Q: What does r2SCAN+rVV10 give for Mg diffusion along the coincidence interface of Cu(111) with two sheets of graphene (12:13 surface unit cell match, twist angle 16.1°, graphene strain -1.5% and -1.5%) (remark: the same calculation in r2SCAN missed its lab check; an idealized interface)?
A: The energy of Mg in the substitutional position above its ground-state configuration there is 0.00 eV, the energy of the Mg_Cu–V_Cu pair relative to the most stable Mg state there is 0.81 eV and the ΔE of the Mg interstitial or interstitialcy vs. the most stable Mg configuration there is 0.74 eV.

Q: What does r2SCAN give for Mg solute diffusion along the fcc-Rh Σ7 (321)/[-111] symmetric tilt GB (remark: this method missed its lab check)?
A: The energy of Mg in the substitutional position above its ground-state configuration there is 0.00 eV, the energy of the Mg_Rh–V_Rh pair relative to the most stable Mg state there is 0.54 eV and the ΔE of the Mg interstitial or interstitialcy vs. the most stable Mg configuration there is 1.52 eV.